DFT results

1. Co (cobalt) (Fm-3m, cubic), H atom adsorption on the (111) surface, surface: vicinal (332) (unreconstructed), step: B (close-packed, triangular microfacet), terrace width: 11.3 Å, coverage: 1 H/7.3 Å of step, site: mid-terrace hcp hollow, coordination: 3 Co_terrace: r2SCAN+rVV10 on rescaled PBEsol geometries local magnetic moment on H 0.0 μ_B